Computed values

At the GGA-PBEsol level, the band of the up-and-down vibration of H bonded to three Ir (one mode per cell) at the reacting site before the step OMe* + H* → MeOH (earlier: MeOH dissociates at a bond to H) on bare Ir(111) (1.0 nm² cell) (remark: such values missed their lab check in r2SCAN+rVV10) shows a harmonic wavenumber of 1164 cm-1. At the GGA-PBEsol level, the band of the C-C stretch of CH3 bonded to C (mixed with the rock of CH3 bonded to C; the highest in wavenumber of 3 such; one mode per cell) at the reacting site after the step Si-H* + Hf(NEtMe)4 → Si-Hf(NEtMe)3* + HNEtMe on Si(100)-(2×1), with one H on each dimer atom (1.2 nm² cell) (remark: the product may have lower forms) shows a harmonic wavenumber of 1045 cm-1. According to GGA-PBEsol, the band of the bend of OH bonded to two Hf (mixed with the antisymmetric Hf-O stretch of OH bonded to two Hf; symmetric Hf-O stretch of OH bonded to two Hf; the 4th highest in wavenumber of 5 such; one mode per cell) at the reacting site before the step O-H* + HfCl4 → O-HfCl3* + HCl on hydroxylated monoclinic HfO2(001), with 7.6 bridging OH per nm² (1.1 nm² cell) (remark: such values missed their lab check in r2SCAN+rVV10; less sure, as it couples to atoms that were held) has a harmonic wavenumber of 469 cm-1. At the rev-vdW-DF2 level, the band of the torsion of CH3 bonded to N (one mode per cell) at the reacting site after the step SiMe3(NMe2) → SiMe3* + NMe2* on bare GaAs(110) surface with no adsorbates (1.4 nm² per periodic cell) (remark: the product may have lower forms) shows a harmonic wavenumber of 305 cm-1. According to r²SCAN+rVV10, the band of the O-H stretch of OH bonded to Zr (one mode per cell) at the reacting site after the step Zr-O-H* + Hf(NMe2)4 → Zr-O-Hf(NMe2)3* + HNMe2 (earlier: ZrCl4 binds at O-H and loses Cl as HCl, then H2O replaces the grafted group's Cl with OH, releasing HCl (three times)) on Q³ α-cristobalite SiO$_{2}$(101) surface (4.9 SiOH nm⁻²) (1.6 nm² per periodic cell) (remark: such values missed their lab check in r2SCAN+rVV10; the product may have lower forms) has a harmonic wavenumber of 3849 cm-1, an anharmonic wavenumber (Morse estimate) of 3664 cm-1 and a harmonic wavenumber with D in place of H of 2804 cm-1. According to r²SCAN+rVV10, the band of the S-H stretch of weakly hydrogen-bonded SH bonded to Ge (mixed with the S-H stretch of SH bonded to Ge; one mode per cell) at the reacting site before the step S-H* + Hf(NMe2)4 → S-Hf(NMe2)3* + HNMe2 on Ge(100)-(2×1) surface made up of H–Ge–Ge–SH dimers with all SH groups on one side of the row (1.3 nm² per periodic cell) has a harmonic wavenumber of 2622 cm-1 and a harmonic wavenumber with D in place of H of 1883 cm-1. At the r²SCAN+rVV10 level, a loss peak (mostly the O-H stretch of weakly hydrogen-bonded OH bonded to Ga and W) in the infrared difference spectrum (after less before, reacting groups only, field normal to the surface, 20 cm-1 line width) of the step O-H* + O-WF5* → (O)2WF4* + HF (earlier: WF6 binds at O-H and loses F as HF) on amorphous InGaZnO$_{4}$ with 6.9 OH/nm² (1.2 nm² per periodic cell) (remark: such values missed their lab check in r2SCAN+rVV10; one small patch, and a learned potential made the glass; the product may have lower forms) shows a harmonic wavenumber of 3648 cm-1. At the r²SCAN+rVV10 level, the band of the up-and-down vibration of H bonded to three Mo (mixed with the in-plane vibration of H bonded to three Mo; one mode per cell) at the reacting site after the step OMe* → H2C=O* + H* (earlier: OMe is adsorbed alone) on bare molybdenum (110) substrate (1.1 nm² per periodic cell) (remark: such values missed their lab check in r2SCAN+rVV10; the product may have lower forms) shows a harmonic wavenumber of 1135 cm-1 and a harmonic wavenumber with D in place of H of 803 cm-1. According to r²SCAN, B on Ge's site next to a vacancy of Si in zinc-blende SiGe (F-43m) (an ordered alloy, charge 0, C3v symmetry, local vibrational mode: the highest of 3, 2-fold degenerate) (remark: a nearby empty level may soften the modes too much; may depend on the cell's size and k-points) has a harmonic wavenumber of 682 cm-1 and a harmonic wavenumber (¹⁰B in place of ¹¹B at the defect's B) of 708 cm-1. At the HSE06 at r²SCAN's lattice level, As on Si's site next to interstitial N in 4H-SiC (P63mc) (4H polytype, charge 0, C1 symmetry, local vibrational mode: the 2nd highest of 2) (remark: may lie within the host's longitudinal optical band) shows a harmonic wavenumber of 993 cm-1. At the r²SCAN+rVV10 level, the band of the antisymmetric N-H stretch of weakly hydrogen-bonded NH2 bonded to Si (one mode per cell) at the reacting site after the step N-H* + Hf(NMe2)4 → N-Hf(NMe2)3* + HNMe2 on β-Si$_{3}$N$_{4}$(0001) with 6.0 NH$_{2}$/nm² and 6.0 NH/nm² (1.5 nm² per periodic cell) (remark: such values missed their lab check in r2SCAN+rVV10; the product may have lower forms) shows a harmonic wavenumber of 3598 cm-1 and a harmonic wavenumber with D in place of H of 2652 cm-1. At the r²SCAN+rVV10 level, the band of the bend of OH bonded to two Al (mixed with the bend of OH bonded to two Al and Mo; the 2nd highest in wavenumber of 3 such; 5 modes per cell) at the reacting site after the step O-H* + O-MoF5* → (O)2MoF4* + HF (earlier: MoF6 binds at O-H and loses F as HF) on hydroxyl-terminated α-Al$_{2}$O$_{3}$(0001) (15.3 μ-OH/nm²) (1.4 nm² per periodic cell) (remark: such values missed their lab check in r2SCAN+rVV10; the product may have lower forms) shows a harmonic wavenumber (intensity-weighted mean) of 929 cm-1 and a harmonic wavenumber with D in place of H of 734 cm-1. At the r²SCAN level, the nitrogen-nitrogen pair (N$_{O}$–N$_{O}$) in rutile GeO$_{2}$ (charge -1, C1 symmetry, local vibrational mode: the 2nd highest of 2, mainly a stretch of Ge-N) (remark: its lab check passed, but had no case like this; may lie within the host's longitudinal optical band) shows a harmonic wavenumber of 896 cm-1, a harmonic wavenumber (¹⁵N in place of ¹⁴N at both of the defect's N) of 876 cm-1 and a harmonic wavenumber (¹⁸O in place of ¹⁶O at a nearby O) of 888 cm-1. According to rev-vdW-DF2, the band of the C-C stretch of CH bonded to two C and Ru (mixed with the bend of CH bonded to two C and two Ru; bend of CH bonded to two C and Ru; the 2nd highest in wavenumber of 3 such; one mode per cell) at the reacting site after the step RuCp2 → C10H9Ru* + H* (RuCp2 dissociates at a C-H bond of a ring) on Ru(0001), with a quarter layer of O in hcp hollows (2×2) (1.0 nm² cell) (remark: such values missed their lab check in r2SCAN+rVV10; the product may have lower forms) has a harmonic wavenumber of 1296 cm-1. At the GGA-PBEsol level, the band of the O-H stretch of weakly hydrogen-bonded OH bonded to three La (the higher in wavenumber of 2 such; 2 modes per cell) at the reacting site before the step O-H* + HfCl4 → O-HfCl3* + HCl on hydroxylated hexagonal La2O3(0001), with 10.0 OH per nm² (1.2 nm² cell) (remark: such values missed their lab check in r2SCAN+rVV10; one of several forms of this termination) shows a harmonic wavenumber (intensity-weighted mean) of 3480 cm-1. At the r²SCAN+rVV10 level, the band of the S-H stretch of hydrogen-bonded SH2 bonded to Zn (the lower in wavenumber of 2 such; one mode per cell) at the reacting site before the step S-H* + MoO2Cl2 → S-MoO2Cl* + HCl on sphalerite-type ZnS(110) with a 2:1 mix of molecular and dissociated (SH + H) H$_{2}$S, totaling one molecule per surface Zn (1.2 nm² per periodic cell) shows a harmonic wavenumber of 2177 cm-1 and a harmonic wavenumber with D in place of H of 1565 cm-1. At the r²SCAN+rVV10 level, the band of the twist of NH2 bonded to Al and Hf (mixed with the wag of NH2 bonded to Al and Hf; one mode per cell) at the reacting site before the step N-H* + N-Hf(NH2)3* → (N)2Hf(NH2)2* + NH3 (earlier: HfCl4 binds at N-H and loses Cl as HCl, then NH3 replaces the grafted group's Cl with NH2, releasing HCl (three times)) on AlN(10-10) with NH$_{2}$ and H coadsorbed one per site on all first-layer Al and N atoms respectively (0.9 nm² per periodic cell) shows a harmonic wavenumber of 817 cm-1 and a harmonic wavenumber with D in place of H of 618 cm-1.